Calculated properties

- initially bare Nb(110), after adsorbing 13.0 I per nm², 0.92 nm² cell: r2SCAN+rVV10 (remark: a rebuilt layer, which a real surface needn't reach; from a provisional projection) ICOHP_avg,before of retained Nb–Nb back bonds for surface Nb that ends up bonded to 1 added I -1.97 eV, ICOHP_avg,after of retained Nb–Nb back bonds for surface Nb coordinated by 1 added I -2.00 eV